compound	symmetry	system	theory	computed bandgap [eV]
Hf$_{6}$AlAs$_{2}$	P$\bar{6}$2m, no. 189	-	HISS	0.00
ordered Ge$_{0.75}$Si$_{0.25}$	P2$_{1}$/m, no. 11	-	HSEsol	0.74
(001)-oriented HfTiCu surface	P4/nmm, no. 129	10.6 Å film	r²SCAN+D3(BJ)-ATM	0.00
V$_{2}$AgO$_{6}$	P$\bar{1}$, no. 2	-	HISS	2.77
(110)-oriented VPd$_{2}$Zn surface	P4/mmm, no. 123	5.8 Å film	HSE03	0.00
TiTaAl	-	(10$\bar{1}$0) thin film, about 8 Å thick, with In for the outermost Al	HSE06	0.00
(110)-oriented HfTiTaPd surface	P4mm, no. 99	6.8 Å film	LDA	0.00
(100)-oriented LaRhPdP$_{2}$ surface	P4/nmm, no. 129	4.2 Å film	rVV10	0.00